Simulation summary

| compound | space group | case | functional | remark | isotropic ⁷⁵As hyperfine coupling a [MHz] | axial ⁷⁵As hyperfine coupling b (A∥ = a + 2b) [MHz] |
|---|---|---|---|---|---|---|
| zinc-blende GaAs | F-43m | iron at an interstitial site, charge +2, spin 2, about C3v symmetry, nucleus: As with 1 Fe at 2.48 Å and 4 Ga at 2.51 to 2.55 Å, 2.48 Å from the atom with the most spin, mean of 3 alike | HSE06 | the isotropic part lacks core polarization; in a test radical the isotropic part was over 25% off the all-electron value | 8.83 | 4.62 |